When monoclinic FeMoB8 (C2/m) (-2.25% strain along the [010] axis, no transverse cell relaxation) is calculated with PBE, the avg. NN distance rNN is 1.806 Å, the smallest first-neighbour distance of boron is 1.716 Å and the maximum first-shell bond length around boron is 2.030 Å.
When a free-standing 2D crystal of MoSe2 (keeping the MoS2 lattice) is calculated with PBE, the avg. NN distance rNN is 2.516 Å, the thickness between the outermost atoms is 3.437 Å and the average Se-site bond length (3 nearest neighbors) is 2.516 Å.
When a free-standing 2D crystal of MoS2 (+3% uniaxial strain along the shortest lattice vector) is calculated with PBE, the avg. NN distance rNN is 2.404 Å, the thickness between the outermost atoms is 3.104 Å, the smallest first-neighbour distance of molybdenum is 2.404 Å, the maximum first-shell bond length around molybdenum is 2.430 Å and the lateral strain ε_lat (in-plane) is -0.771 %.
We ran PBEsol on a free-standing 2D crystal of NaF2 and found that its avg. NN distance rNN is 2.089 Å, its thickness between the outermost atoms is 0.000 Å, its b is 7.710 Å and its average Na-site bond length (4 nearest neighbors) is 2.181 Å.